DFT results

RuCu2O5 (#107); r²SCAN+U+rVV10; highest magnetic moment on any atom: 0.64 μB; saturation magnetic polarisation J_s: 0.00 T; E(lowest non-FM order) − E(FM): -165 meV per magnetic atom
Sn2Sc6O (#225); r2SCAN meta-GGA; highest magnetic moment on any atom: 0.34 μB; saturation magnetic polarisation J_s: 0.29 T; absolute spin polarisation at the Fermi level: 24 %; E(lowest non-FM order) − E(FM): 11 meV per magnetic atom
Mn (I-43m); r2SCAN meta-GGA; highest magnetic moment on any atom: 3.93 μB; saturation magnetic polarisation J_s: 0.30 T; absolute spin polarisation at the Fermi level: 14 % [measured: ordered moment = 1.9 μB (α-Mn, for Mn, first of four inequivalent moments)]
EuCa3O4 (#123); r2SCAN meta-GGA (remark: the magnetic order is undecided); highest magnetic moment on any atom: 6.58 μB; saturation magnetic polarisation J_s: 0.71 T; absolute spin polarisation at the Fermi level: 93 %; E(lowest non-FM order) − E(FM): 1 meV per magnetic atom
CdCeCsTe3 (#63); r²SCAN+rVV10; highest magnetic moment on any atom: 1.05 μB; saturation magnetic polarisation J_s: 0.00 T; E(lowest non-FM order) − E(FM): -1 meV per magnetic atom
VP2O7 (#4); r²SCAN+U (remark: the magnetic order is undecided); highest magnetic moment on any atom: 0.82 μB; saturation magnetic polarisation J_s: 0.09 T; E(lowest non-FM order) − E(FM): 0.0 meV per magnetic atom
molybdenum(III) oxide (#167); HSE06 hybrid DFT; highest magnetic moment on any atom: 1.07 μB; saturation magnetic polarisation J_s: 0.00 T
Ba5As3 (P63/mcm); r2SCAN meta-GGA (remark: the magnetic order is undecided); highest magnetic moment on any atom: 0.06 μB; saturation magnetic polarisation J_s: 0.04 T
CrAl4 (Cm); r2SCAN meta-GGA; highest magnetic moment on any atom: 1.72 μB; saturation magnetic polarisation J_s: 0.00 T; absolute spin polarisation at the Fermi level: 0.00 %
Ni12Mn3W (#123); r2SCAN meta-GGA (remark: the magnetic order is undecided); highest magnetic moment on any atom: 3.65 μB; saturation magnetic polarisation J_s: 0.00 T; absolute spin polarisation at the Fermi level: 0.00 %; E(lowest non-FM order) − E(FM): -2 meV per magnetic atom
cubic FeVSb; r2SCAN meta-GGA; highest magnetic moment on any atom: 1.81 μB; saturation magnetic polarisation J_s: 0.00 T; absolute spin polarisation at the Fermi level: 97 %
Cu3CoLa4 (#6); r²SCAN+rVV10; highest magnetic moment on any atom: 1.31 μB; saturation magnetic polarisation J_s: 0.00 T; absolute spin polarisation at the Fermi level: 0.00 %; E(lowest non-FM order) − E(FM): -19 meV per magnetic atom
AlHo3C3 (#156); r²SCAN+D4 (remark: 4f moments left out; the magnetic order is undecided); highest magnetic moment on any atom: 0.21 μB; saturation magnetic polarisation J_s: 0.00 T; absolute spin polarisation at the Fermi level: 0.00 %; E(lowest non-FM order) − E(FM): -1 meV per magnetic atom
CuSe6Br2 (#2); r2SCAN meta-GGA; highest magnetic moment on any atom: 0.40 μB; saturation magnetic polarisation J_s: 0.00 T; E(lowest non-FM order) − E(FM): -8 meV per magnetic atom
Cu28La3GeO48 (#8); r²SCAN+U; highest magnetic moment on any atom: 0.86 μB; saturation magnetic polarisation J_s: 0.02 T
VMg7Ag24F48 (#2); r2SCAN meta-GGA (remark: the magnetic order is undecided); highest magnetic moment on any atom: 0.54 μB; saturation magnetic polarisation J_s: 0.05 T; absolute spin polarisation at the Fermi level: 99 %; E(lowest non-FM order) − E(FM): -7 meV per magnetic atom
EuBaO2 (#166); r2SCAN meta-GGA (remark: the magnetic order is undecided); highest magnetic moment on any atom: 6.56 μB; saturation magnetic polarisation J_s: 0.00 T; absolute spin polarisation at the Fermi level: 0.00 %; E(lowest non-FM order) − E(FM): -2 meV per magnetic atom
Bi8Al15WAs8 (#5); r²SCAN+rVV10 (remark: the magnetic order is undecided); highest magnetic moment on any atom: 1.67 μB; saturation magnetic polarisation J_s: 0.04 T; E(lowest non-FM order) − E(FM): 0.0 meV per magnetic atom
Mn3Zn2O8 (#212); r2SCAN meta-GGA (remark: the magnetic order is undecided); highest magnetic moment on any atom: 2.42 μB; saturation magnetic polarisation J_s: 0.00 T; E(lowest non-FM order) − E(FM): -2 meV per magnetic atom
CrSc24Se24S23 (#1); r2SCAN meta-GGA (remark: the magnetic order is undecided); highest magnetic moment on any atom: 3.30 μB; saturation magnetic polarisation J_s: 0.03 T; absolute spin polarisation at the Fermi level: 5 %; E(lowest non-FM order) − E(FM): 0.0 meV per magnetic atom
cobalt niobate (#136); r²SCAN+rVV10; highest magnetic moment on any atom: 2.55 μB; saturation magnetic polarisation J_s: 0.00 T; E(lowest non-FM order) − E(FM): -5 meV per magnetic atom
Ir3Ni (#139); r2SCAN meta-GGA; highest magnetic moment on any atom: 0.75 μB; saturation magnetic polarisation J_s: 0.28 T; absolute spin polarisation at the Fermi level: 20 %; E(lowest non-FM order) − E(FM): 18 meV per magnetic atom
PtIn7Se20 (P1); r²SCAN+rVV10; highest magnetic moment on any atom: 0.32 μB; saturation magnetic polarisation J_s: 0.00 T; E(lowest non-FM order) − E(FM): -4 meV per magnetic atom
MoCaO3 (#62); r2SCAN meta-GGA; highest magnetic moment on any atom: 0.86 μB; saturation magnetic polarisation J_s: 0.00 T; absolute spin polarisation at the Fermi level: 0.00 %; E(lowest non-FM order) − E(FM): -90.3 meV per magnetic atom